Simulation summary

- TaN [P63mc]: PBE density of states within about 0.2 eV of the Fermi energy 0.211 states/eV per atom
- hexagonal Sr6GaN5 [P63/mcm, hexagonal]: HSE06 computed Eg (direct) 1.185 eV
- SnSSe, freestanding sheet: PBEsol (remark: doubtful) CBM depth below vacuum 5.39 eV
- orthorhombic MnGeS2 [Pmmm, orthorhombic]: PBE total magnetic moment per atom 0.00 μB/atom